First-principles data

SiO2(101) (α-cristobalite, 4.9 single silanols/nm²), band of the C-C stretch of CH bonded to two C (mixed with the bend of CH bonded to two C; the 2nd highest in wavenumber of 4 such; one mode per cell) at the reacting site after the step O-H* + SiPh(OMe)3 → O-SiPh(OMe)2* + MeOH, 1.6 nm² surface cell by rev-vdW-DF2 (remark: the product may have lower forms) => bond length averaged over the stretching bonds 1.399 Å
Si(100)-(2×1):H with one H bonded to each Si of every dimer, band of the Si-H stretch of SiH bonded to three Si (2 modes per cell) at the reacting site before the step Si-H* + HfCp(NMe2)3 → Si-Hf(C5H5)(NMe2)2* + HNMe2, 1.2 nm² surface cell by rev-vdW-DF2 => bond length averaged over the stretching bonds 1.505 Å